First-principles data

When a Hᵢ center in SnHgLi₂Te₄ in I-4, #82 is calculated with r2SCAN, against HSE06's band edges, the donor depth below Ec is 0.61 eV, the acceptor level above the VBM is 1.13 eV, the distance of the deepest charge transition level from the closer band edge is 0.61 eV and the E_f(H_i⁺, EF = E_VBM) is 0.69 eV.
When PtSr₂O₄ in P-62m, #189 is calculated with DFT-r2SCAN, the G is 54 GPa and the E is 142 GPa.
When LiCaP in Pnma is calculated with DFT-r2SCAN, the ρ is 2.27 g/cm^3, the ΔE vs. competing phases is -80 meV atom⁻¹ and the E_coh is 3.55 eV/atom.
We ran DFT-r2SCAN on HfSb in P2₁3, #198 and found that its ΔEf is -0.61 eV/atom.
We ran DFT-r2SCAN on the TiThN₂ (1 0 3) surface in Pnma, #62 and found that its surface energy σ is 1.77 J/m^2.
We ran r2SCAN+rVV10 on ordered Na₀.₅Li₀.₅La₂CoZnB in P4mm, #99 and found that its largest atomic magnetic moment is 0.07 μ_B, its volume magnetization μ0M is 0.01 T and its abs((N_↑ − N_↓)/(N_↑ + N_↓)) at EF is 1 %.
We ran DFT-r2SCAN on the Y₄C₇ (1 0 -2) surface in P2₁/c, #14 and found that its surface energy σ is 0.92 J/m^2.
We ran DFT-r2SCAN on the (001) surface of Nb2Ga2GeSi in Pmma and found that its work function Φ is 4.20 eV.
We ran r2SCAN+rVV10 on RbCsTe₃ in Cmc2₁, #36 and found that its G is 9 GPa and its E is 21 GPa.
When the CoW₂VB₃ (1 3 1) surface in Cmcm, #63 (no spin) is calculated with DFT-r2SCAN, the surface energy σ is 3.57 J/m^2.
We ran DFT-HSE06 on TlBi7In3IrTa4O28 in P1 and found that its computed E_gap is 1.68 eV.
When Ca₉Ge₂S₈ in Cm, #8 is calculated with DFT-r2SCAN, the computed E_gap is 0.68 eV.
We ran DFT-r2SCAN on the Sn₃Cu₃Co₄Hf₄Sc₃Sb₄ (1 0 0) surface in Imm2, #44 (no spin) and found that its surface energy σ is 1.76 J/m^2.
When the (11-2) surface of Fe7Ga3 in C2/m is calculated with DFT-r2SCAN, the work function Φ is 4.67 eV.
When gadolinium orthogallate in Pnma, #62 is calculated with HSE06, on the structure from r2SCAN, the high-frequency dielectric constant is 4.17.
We ran DFT-r2SCAN on Al₈HgIr₈Rh in P4/nmm, #129 and found that its magnetic moment per atom is 0.00 μ_B/atom.
When the Ta₃Y₈PbO₂₁ (1 1 1) surface in C2, #5 is calculated with DFT-r2SCAN (remark: may be polar), the surface energy σ is 1.16 J/m^2.
We ran r2SCAN+U on WCuYO₆ in Pna2₁, #33 and found that its bulk elastic modulus is 169 GPa.
When the NbBa₂TlO₆ (02-21) surface in R-3, #148 is calculated with DFT-r2SCAN, the surface energy σ is 1.01 J/m^2.
When the Hf₅Te₃ (11-21) surface in P6₃/mcm, #193 is calculated with DFT-r2SCAN, the work function Φ is 3.93 eV.
We ran DFT-r2SCAN on the MoNbTiN₃ (11-20) surface in R3c, #161 and found that its work function Φ is 3.97 eV.
When Ge₂₃N₃₂Te in R-3m, #166 is calculated with r2SCANh, the ρ is 6.65 g/cm^3.
When the (111) surface of NaAu2 in Fd-3m is calculated with DFT-r2SCAN, the work function Φ is 3.48 eV.
We ran DFT-r2SCAN on Fe7GaAl4 in P-3m1 and found that its V/N is 12.6 Å^3/atom.
When HgCd2F6 in P-6 is calculated with r2SCAN+rVV10, the bulk elastic modulus is 126 GPa.
When a Hᵢ center in ZrMgSc₂As₄ in I4/mmm, #139 is calculated with DFT-r2SCAN, the single-atom hydrogen binding energy in the host is -0.94 eV, the partial atomic volume of a single added H atom is 2.1 Å^3 and the difference in total cell magnetic moment (with minus without one interstitial H atom) is 0.00 μ_B.
We ran r2SCAN+rVV10 on Rh₂LaCa₂O₇ in Cmc2₁, #36 (remark: the magnetic order is undecided) and found that its magnetic moment per atom is 0.08 μ_B/atom.
We ran DFT-r2SCAN on the CuTiGe (1 1 2) surface in I4/mmm, #139 and found that its work function Φ is 4.67 eV.
We ran DFT-r2SCAN on Cd₃Pt₂Cs in P6/mmm, #191 and found that its V/N is 25.4 Å^3/atom.
When Th₃BiN₃ in C2/m, #12 is calculated with DFT-r2SCAN, the computed E_gap is 0.79 eV.
We ran the study of adsorption in HSE06+D4 (starting from r2SCAN+rVV10's structures) on the (001) surface of Sr2CaGeI2 in C2/m (slab: large) and found that its E_ads of CO (HSE06+D4) is -0.77 eV.
When In₂Hf₅B₈ in C2/m, #12 is calculated with DFT-r2SCAN, the ΔEf is -0.87 eV/atom.